formula	space group	theory	remark	ratio of electrical conductivity to relaxation time at room temperature without doping [×10¹⁸ per Ω m s]	ratio of electrical conductivity to relaxation time at 600 K without doping [×10¹⁸ per Ω m s]	ratio of electrical conductivity to relaxation time at 900 K without doping [×10¹⁸ per Ω m s]
HfSe2	R-3m	r²SCAN + spin-orbit coupling	The undoped crystal's own electrons and holes change the coefficient by 10 μV/K or more up to 10¹⁸ per cm³ at 600 K and up to 10¹⁹ at 900 K, and the second set's often at heavier doping and lower temperature too. Those values hang on the gap, and on giving electrons and holes the same relaxation time. r2SCAN usually makes a gap too narrow. HSE06 gives these bands a gap of 0.83 eV	0.00010	0.049	0.51
ordered PtTe0.5Se1.5	C2/m, No. 12	HSE06 + spin-orbit coupling	-	0.011	0.52	2.4
Nb2Rh2InSb	I-42d	r²SCAN + spin-orbit coupling	The undoped crystal's own electrons and holes change the coefficient by 10 μV/K or more up to 10¹⁸ per cm³ at 600 K and up to 10¹⁹ at 900 K, and the second set's often at heavier doping and lower temperature too. Those values hang on the gap, and on giving electrons and holes the same relaxation time. HSE06 gives these bands a gap of 0.82 eV	0.00023	0.059	0.49
YWB4	Pbam	r²SCAN + spin-orbit coupling	The undoped crystal's own electrons and holes change the coefficient by 10 μV/K or more up to 10¹⁸ per cm³ at 300 K, up to 10¹⁹ at 600 K and up to 10²⁰ at 900 K, and the second set's often at heavier doping and lower temperature too. Those values, of which some even have their sign reversed, hang on the gap, and on giving electrons and holes the same relaxation time. r2SCAN usually makes a gap too narrow. HSE06 gives these bands a gap of 0.44 eV	0.021	0.95	4.2